{"compound": "TaVC2", "space_group": "P4/mmm", "system": "neutral Ta vacancy, 32-atom cell, from the pure elements", "method": "PET-OMat-S (machine-learned potential)", "energy of formation [eV]": 4.56}
{"compound": "FeCoB", "space_group": "Fmmm, No. 69", "system": "neutral point defect Co_Fe, 36-atom cell, μi = μi(pure element)", "method": "PET-OMat-S (machine-learned potential)", "energy of formation [eV]": 0.06}
{"compound": "In4PSb3", "space_group": "Pmm2, No. 25", "system": "neutral point defect Vac_Sb (site 2 of 2), 32-atom cell, μi = μi(pure element)", "method": "DFT-PBEsol", "remark": "doubtful", "energy of formation [eV]": 2.16}
{"compound": "Pt2Si3", "space_group": "P63/mmc, No. 194", "system": "neutral point defect Vac_Si (6-fold site), Si-rich limit, 30-atom supercell", "method": "PET-MAD-S 1.6 (machine-learned potential)", "energy of formation [eV]": 0.71}
{"compound": "CdMgSSe", "space_group": "R3m, No. 160", "system": "neutral point defect H_i, 28-atom cell, μi = μi(pure element)", "method": "DFT-PBE", "energy of formation [eV]": 1.83}
{"compound": "WMo3Se8", "space_group": "P-6m2, No. 187", "system": "neutral point defect W_Mo (site 1 of 2), 48-atom cell, μi = μi(pure element)", "method": "r2SCAN+D3(BJ)", "energy of formation [eV]": 0.38}
{"compound": "Li2AgSn", "space_group": "F-43m, No. 216", "system": "neutral point defect Vac_Li (next to 4 Ag and 4 Li), 32-atom cell, μi = μi(pure element)", "method": "revPBE", "energy of formation [eV]": 1.33}
{"compound": "LiNbO2", "space_group": "P63/mmc", "system": "neutral Nb vacancy, 32-atom cell, from the pure elements", "method": "DFT-PBEsol", "energy of formation [eV]": 3.92}
{"compound": "rutile NiF2", "space_group": "P42/mnm", "system": "neutral F vacancy, 24-atom cell, Ni-rich", "method": "DFT-PBE", "energy of formation [eV]": 1.57}
{"compound": "Sn3GeO8", "space_group": "C2/m, No. 12", "system": "neutral point defect Vac_Sn (site 2 of 2), 36-atom cell, μi = μi(pure element)", "method": "PBE+D3(BJ)", "remark": "doubtful: it includes the strain energy of another functional's geometry", "energy of formation [eV]": 12.09}
{"compound": "rock-salt hafnium mononitride", "space_group": "Fm-3m, No. 225", "system": "neutral point defect Vac_N, N-rich limit, 32-atom supercell", "method": "SevenNet-0 (machine-learned potential)", "energy of formation [eV]": 2.86}
{"compound": "SrBiTe2F", "system": "neutral point defect Bi_Sr in a sheet, 20-atom cell, μi = μi(pure element)", "method": "DFT (r2SCAN)", "remark": "doubtful: it includes the strain energy of another functional's geometry", "energy of formation [eV]": 5.59}